Calculated properties

With r2SCAN meta-GGA, we obtain for an O atom (bonded to 3 In; 3.48 Å from the defect) at an O vacancy holding one H (charge -1; as H on metal; the missing O was bonded to 2 In and 1 Ga; nearest metals Ga at 1.9 Å, In at 2.2 Å, In at 2.3 Å, In at 3.0 Å and In at 3.6 Å) in amorphous indium gallium oxide with an atomic In:Ga ratio of 2:1 (remark: not checked against measurements; a learned potential made the glass; it may ionize in a larger cell; metals trap two of the electrons, and in HSE06 such forms are almost never as stable as charge +1; includes a lasting rearrangement of the glass; without the cell's charged background, about 0.2 eV higher per unit of positive charge; with the core hole its sign may differ) an O 1s binding energy shift without final-state effects, relative to the O average in the defect-free film of -0.31 eV and a defect-induced initial-state shift in the O 1s binding energy of the same atom of 0.03 eV.

Calculations on the reaction HCl(g) → Cl(surface) + 1/2 H2(g) on Cl/Au(111) with 6.9 Cl atoms nm⁻² adsorbed on the originally clean surface (periodic surface cell, 0.87 nm² in area) with r²SCAN+rVV10 (remark: this method missed its lab check; a rebuilt layer, which a real surface needn't reach) yield a mean differential reaction energy over the range from zero to this coverage of -0.24 eV.

With optB88-vdW//rev-vdW-DF2, we obtain for H2 adsorbed on the mixed aluminum/rhodium-terminated (110) face of RhAl already covered with 6.9 chlorine atoms per square nanometer (slab area 1.01 × 10⁻¹⁴ cm² per cell) (remark: the same calculation in rev-vdW-DF2 missed its lab check on clean surfaces; it may split as it lands) a change in E_ads with respect to the pristine surface (positive = less strongly bound) of 0.14 eV.

Calculations on (1,3-cyclohexadiene)(methylcyclopentadienyl)iridium adsorbed on bare Cu(111) (coverage 0.67 × 10¹⁴ cm⁻², molecular state) with vdW-DF2 (remark: partly dissociated, with a bond stretched by over 18%) yield a closest bonding distance of adsorbate Ir to surface Cu of 2.61 angstrom.

With DFT (PBEsol), we obtain for S diffusion along the symmetrical [1-10] tilt boundary (Σ = 3, (112) boundary plane) in face-centred cubic Ir (remark: the same calculation in r2SCAN missed its lab check) a ΔE_sub of S relative to the most stable S state there of 0.00 eV, an energy of the S_Ir–v_Ir pair above the most favourable S configuration there of 0.91 eV and a relative stability of the S interstitial/interstitialcy (energy above the lowest-energy S state there) of 0.58 eV.

With r2SCAN meta-GGA, we obtain for O-vacancy defect near the interface of an amorphous La2O3 film on amorphous HfO2 (5.4 Å into the amorphous HfO2 from interface 1, total charge +1, reaction: H in the O vacancy → the vacancy + H on a nearby anion) (remark: one path at one site in one model; a higher saddle may be missing; only H's modes are counted; not checked against measurements) a ZPE correction to the forward barrier (H) of 0.040 eV, a ZPE(TS) − ZPE(initial state), D isotope of 0.029 eV, a ΔZPE‡_rev (H) of -0.042 eV, a zero-point energy correction to the reverse barrier for deuterium of -0.029 eV, a change in reaction energy due to zero-point energy, for hydrogen of 0.082 eV and a ΔZPE of reaction for D of 0.058 eV.

Calculations on the (Ga_Al + Mg_Al) complex in alpha-aluminum oxide in R-3c (charge +2, spin 3/2, about C1 symmetry, nucleus: O with 3 Al at 1.90 to 2.00 Å, with the most spin) with r²SCAN on HSE06 geometries (remark: in a test radical the isotropic part was over 25% off the all-electron value) yield an isotropic ¹⁷O HFCC of -31.8 MHz and an anisotropic part b of the ¹⁷O hyperfine interaction (A∥ = a_iso + 2b) of -36.2 MHz.

With HSE06 on r²SCAN geometries, we obtain for a Zn atom (bonded to 4 O; to 5 O without the defect; 2.34 Å from the defect) at an O vacancy holding one H (charge +1; as H on metal; the missing O was bonded to 2 In, 1 Ga and 1 Zn; nearest metals Ga at 2.1 Å, In at 2.2 Å, Zn at 2.3 Å, In at 2.9 Å and Ga at 3.5 Å) in amorphous oxide with a metal composition of In:Ga:Zn = 2:3:1 (remark: such values missed their lab check; a learned potential made the glass) a C_Q (e²qQ/h) of ⁶⁷Zn of 26.6 MHz.

With HISS, we obtain for V_O near the GeO2/Ge(110) interface (z = 3.3 Å into a-GeO2 (z = 0 at interface 1), bonding neighbors: 2 Ge) (remark: one site in one model; shallow levels aren't counted) a charge state stable for all Fermi levels in the Ge band gap of 0.00 e.

Calculations on an MFM capacitor at V = 0 (film: Pca21 ZrO2 (111), both electrodes: Ru (0001)) (6 cation planes thick, hcp Ru strained to fit the film, abrupt single-domain model, polarization counted from cubic fluorite, with 1/2 O removed for each outermost cation at its top interface, at the bottom electrode) with LDA on r²SCAN+rVV10 geometries (remark: the same calculation in r2SCAN+rVV10 missed its lab check; includes any change in the interface's bonding) yield a change in electron barrier height on polarisation reversal (pointing away from the electrode minus towards it) of -0.24 eV.

With r²SCAN molecular dynamics, we obtain for the recoil ejection of Al from the surface of O/Al(111) at a coverage of 4.8 atoms/nm² (outward normal kick, Al site with 8 Al-Al and 2 Al-O bonds to the surface, 0.70 Å down from the uppermost atom, 0.83 nm² surface cell at 0 K) (remark: not checked against measurements) an est. post-escape outward K.E. of Al (recoil energy 6.754 eV) of 0.12 eV and an est. post-escape outward K.E. of Al (recoil energy 9.012 eV) of 2.58 eV.

Calculations on the Os_Ga defect in InGaZnO4 (IGZO) in P2/m (Ga and Zn ordered in rows, charge 0, spin 3/2, about Cs symmetry, nucleus: Zn with 4 O at 1.96 to 2.01 Å, 3.54 Å from the atom with the most spin, mean of 2 alike) with r²SCAN on HSE06 geometries (remark: the sign means little, as η is near 1) yield a ⁶⁷Zn electric quadrupole coupling e²qQ/h of 6.12 MHz.

Calculations on a C atom (bonded to 2 O, and to O and Hf of the surface) of intact adsorbed CO2 on bare monoclinic HfO2(001) (coverage 0.95 per nm²) with r²SCAN ΔSCF on r²SCAN+rVV10 geometries (remark: its lab check passed, but had no case like this; the surface is metastable, as it has a lower form; less sure, as electrons probably drifted into a level that the hole pulls down) yield a BE(C 1s) relative to E_vac of the surface prior to adsorption (single-line experimental calibration) of 295.85 eV.

With transition-state theory on r²SCAN+rVV10, we obtain for the reaction O-H* + BH3 → O-BH2* + H2 (first ligand exchange) on (101) face of α-cristobalite (SiO2) bearing 4.9 single silanols (≡Si–OH) per square nanometre (simulation box cross-sectional area: 1.63 nm2) (remark: this method missed its lab check on barriers) a log10 of the number of barrier crossings per second per free site from the gas at 1 Torr and 100 °C of 1.1, a log10 of the number of barrier crossings per second per free site from the gas at 1 Torr and 200 °C of 1.1, a log10 of the number of barrier crossings per second per free site from the gas at 1 Torr and 300 °C of 1.0, a log10 of the number of barrier crossings per second per free site from the gas at 1 Torr and 400 °C of 1.0, a log_10 k(100 °C) for barrier crossing by the adsorbed reactant (k in s⁻¹) of 1.3 and a log_10 k(200 °C) for barrier crossing by the adsorbed reactant (k in s⁻¹) of 3.5.

With HISS, we obtain for Sb on Si's site next to Te on Si's site in diamond cubic Si in Fd-3m (net spin 0 μB at charge +1 and 1 μB at charge 0) (remark: it has rearranged away from the named sites; depends on the cell's size; such values missed their lab check) a vertical photoionization energy for electron emission from charge state 0 of 0.10 eV, a vertical emission energy for radiative hole capture at charge state 0 of 1.31 eV and a vertical optical transition energy for hole ionization at q = +1 of 1.38 eV.

Calculations on gaseous RuMe (name: methylruthenium) with binary-encounter-Bethe (BEB) theory on G0W0 levels//ωB97X-D3(BJ) (remark: not checked against measurements) yield a total electron-impact ionization cross section at 8 eV of 0.217 Å², a total electron-impact ionization cross section at 10 eV of 1.09 Å², a total electron-impact ionization cross section at 12 eV of 2.27 Å², a total electron-impact ionization cross section at 15 eV of 4.07 Å², a total electron-impact ionization cross section at 20 eV of 6.58 Å² and a total electron-impact ionization cross section at 30 eV of 9.53 Å².

Calculations on an O atom (neighbours Zn at 1.93 Å (which has 4 O), Zn at 1.94 Å (4 O), Ga at 2.02 Å (5 O), In at 2.25 Å (6 O)) in amorphous oxide with a metal composition of In:Ga:Zn = 5:1:6 (quenched structure 6, no defects) with LAK ΔSCF on r²SCAN geometries (remark: not checked against measurements; a learned potential made the glass) yield an O 1s XPS binding energy shift vs. the mean over O atoms in the defect-free film of -0.17 eV.

With r²SCAN with HSE06 band edges, we obtain for a substitutional vanadium impurity at the scandium site in ordered Sc0.125Al0.875N in Cm (alloy with ordered site occupancies, growth conditions best suited to forming the defect, μ_V − μ_V(elemental) = -0.57 eV, μ_Sc − μ_Sc(elemental) = -2.23 eV) (remark: the host itself is unstable; the chemical potentials are unsure; not checked against measurements) an E_f(q = +2, EF = E_VBM) of -4.76 eV, an E_f(q = +1, EF = E_VBM) of -2.73 eV, an E_f(q = 0, EF = E_VBM) of 0.14 eV, an E_f(q = -1, EF = E_VBM) of 5.17 eV, an E_f(q = -2, EF = E_VBM) of 10.84 eV and an E_form (EF at midgap) of -0.06 eV.

Calculations on the gas-phase oxidative addition TaHCp2 + CH4 → TaH2(CH3)Cp2 with PW6B95-D3(BJ)//ωB97X-D3(BJ) (remark: the same calculation in ωB97M-V missed its lab check on activation energies; strong spin-orbit coupling is left out) yield an enthalpy of activation at 298 K (singlet pathway, from separated reactants) of 22.8 kJ mol⁻¹.

With r²SCAN+rVV10//rev-vdW-DF2, we obtain for SiH2I2* → SiHI2* + H* on Si-terminated PtSi(011) (b < a < c) with 6.3 I nm⁻² preadsorbed (slab area 1.58 × 10⁻¹⁴ cm² per cell) (remark: not checked against measurements; the surface itself rearranges) a reaction energy with each species adsorbed separately of 0.74 eV.

With r2SCAN meta-GGA, we obtain for Ni on Pt's site at the intrinsic stacking fault on (111) in Pt (platinum) in Fm-3m (remark: not checked against measurements) an E_seg at the site nearest the fault plane, negative for binding of 0.059 eV and a minimum segregation energy among sites near the fault, negative if attractive of -0.036 eV.

With binary-encounter-Bethe (BEB) theory on G0W0 levels//ωB97X-D3(BJ), we obtain for gaseous GeH4 (name: germane) (remark: not checked against measurements) a Maxwell-averaged electron ionisation rate coefficient ⟨σv⟩ at Te = 2 eV of 9.5e-17 m³/s, a Maxwell-averaged electron ionisation rate coefficient ⟨σv⟩ at Te = 3 eV of 1e-15 m³/s, a Maxwell-averaged electron ionisation rate coefficient ⟨σv⟩ at Te = 5 eV of 7.6e-15 m³/s and a Maxwell-averaged electron ionisation rate coefficient ⟨σv⟩ at Te = 10 eV of 4e-14 m³/s.

With PBEsol ΔSCF on r²SCAN+rVV10 geometries, we obtain for a surface O atom (bonded to 2 La, and to Hf of the adsorbate; 0.2 Å below the adsorbate-free surface's top heavy atom) beside the adsorbed product of the step O-H* + Hf(NEtMe)4 → O-Hf(NEtMe)3* + HNEtMe on hydroxyl-terminated hexagonal La2O3(0001) with a surface OH density of 10.0 nm⁻² (at a coverage of 0.83/nm²) (remark: its lab check passed, but had no case like this; one of several forms of this termination; the surface is metastable, as it has a lower form; the product may have lower forms; a little less sure, as it converged slowly) a BE(O 1s) relative to E_vac of the surface prior to adsorption (single-line experimental calibration) of 532.87 eV.

Calculations on GaP (F-43m) with C on 1.56% of the Ga sites (3.9×10²⁰ cm⁻³) (periodic array of neutral dopants, at the undoped r2SCAN lattice, no spin-orbit coupling) with r2SCAN meta-GGA (remark: not checked against measurements) yield a doping-induced shift of the lowest level of the split conduction band edge of -0.047 eV, a spectral weight carried by the lowest level arising from the conduction-band-edge splitting of 66 %, a change in energy on doping of the second-lowest level arising from the conduction band edge splitting of 0.113 eV and a spectral weight carried by the second-lowest level arising from the conduction-band-edge splitting of 23 %.

Calculations on the (H_i + H_i) complex in cubic zinc(II) selenide (charge 0, D2d symmetry, local vibrational mode: the 2nd highest of 3, mainly a rattling of the whole H2 molecule, 2-fold degenerate) with RPBE at r²SCAN's lattice yield a harmonic vibrational frequency (64-site supercell, single k-point) of 666 cm-1.

With DD-RSH-CAM, we obtain for Bi on Cd's site in zinc-blende CdS in F-43m (remark: a further charge may be stable) a highest stable defect charge state of 2 e and a lowest charge state that is stable of 0.00 e.

With r²SCAN+rVV10//rev-vdW-DF2, we obtain for the elementary step HCOOH* → HCOO* + H* on CH2CHCHCH2-covered Ru(0001) with 2.0 preadsorbed CH2CHCHCH2 per nm² (slab area 1.02 × 10⁻¹⁴ cm² per cell) (remark: the same calculation in rev-vdW-DF2 missed its lab check on clean surfaces' barriers) a barrier height from the adsorbed reactant to the transition state of 0.11 eV, a transition-state energy relative to the separately adsorbed products of 1.29 eV and a transition-state destabilisation relative to the clean surface, both energies referenced to the gas (positive = less stable) of -0.17 eV.

With G0W0@ωB97X-D3(BJ)//ωB97X-D3(BJ), we obtain for gaseous Si(nPr)Cl3 (name: trichloro(propyl)silane) a binding energy of occupied level 7, counted from the highest, with levels of like energy grouped of 13.2 eV, a binding energy of occupied level 8, counted from the highest, with levels of like energy grouped of 14.0 eV, a binding energy of occupied level 9, counted from the highest, with levels of like energy grouped of 14.2 eV, a binding energy of occupied level 10, counted from the highest, with levels of like energy grouped of 14.8 eV, a binding energy of occupied level 11, counted from the highest, with levels of like energy grouped of 15.2 eV and a binding energy of occupied level 12, counted from the highest, with levels of like energy grouped of 16.5 eV.

Calculations on O trapped at a vacancy of N in Ta4N5 in I4/m (lowest-energy V_N site, O coordination: 5 Ta + 1 N, incl. E_f(V_N), μ_O from H2O with H2 released, μ_N from pure N) with RPBE on rescaled r²SCAN geometries (remark: not checked against measurements) yield a heat of solution without zero-point correction of 1.04 eV and a heat of solution with the ZPE correction calculated in r2SCAN of 0.82 eV.

With HSE06+D3(BJ), we obtain for the oxygen dangling bond (two aluminum neighbors) with added hydrogen close to the interface of amorphous Al2O3 on single-layer WSe2 (d_int = 1.3 Å (in a-Al2O3, from interface #1)) (remark: one site in one model; the defect moves or rebonds away from this site; a lower structure may be missing; not checked against measurements) a passivation reaction energy (exothermic negative), exchanging atoms with H2 gas molecules, Fermi level at mid-gap of monolayer WSe2 of -0.61 eV.

Calculations on the aqueous half-reaction [Ni(HO2)(H2O)5]²⁺ + e⁻ ⇌ [Ni(HO2)(H2O)5]⁺ (ligand, in any protonation state: peroxide) with ωB97M-V/SMD//B3LYP-D4 with 12 explicit outer waters (remark: the method's mean absolute error on like measurements is 0.19 V; a ligand is largely a radical, so the oxidation state is only formal) yield a standard redox potential (vs. SHE) of 1.15 V.

With RPBE on r²SCAN geometries, we obtain for dissolved Ti in Pd2Si in P-62m (rich limits set by the pure elements or spontaneous vacancies, ignoring other compounds) (remark: the same calculation in r2SCAN missed its lab check) a Q (V_Pd mechanism, equilibrium, Pd-rich, from the most stable site) of 4.19 eV and an equilibrium activation energy Q for diffusion via Pd vacancies in the Si-rich limit, measured from its lowest-energy site of 1.65 eV.